Calculated properties

Within DFT (r2SCAN), Fe7SnN2 (P4/mmm) is found to have a magnetisation of 1.81 T and a spin polarisation at Fermi level of -71 %.